First-principles data

Task: estimate the PBE0-D3(BJ) result for the gas-phase reaction SbCl2(SH) → SbCl2 + SH.
Answer: Sb-L bond length in the reactant (L = leaving ligand, bound through S) 2.407 Å, total Mayer-Wiberg bond order to the leaving ligand 0.99, relaxed stretching force constant of the bond being broken 187 N/m, QTAIM charge of the leaving ligand in the reactant -0.37 e and vertical bond dissociation energy, electronic energy only 264 kJ mol⁻¹

Task: estimate the PBE0-D3(BJ) result for the gas-phase reaction SbCl3(SMe2) → SbCl3 + Me2S.
Answer: Sb-L bond length in the reactant (L = leaving ligand, bound through S) 3.088 Å, total Mayer-Wiberg bond order to the leaving ligand 0.20, relaxed stretching force constant of the bond being broken 21 N/m, QTAIM charge of the leaving ligand in the reactant 0.09 e and vertical bond dissociation energy, electronic energy only 55 kJ mol⁻¹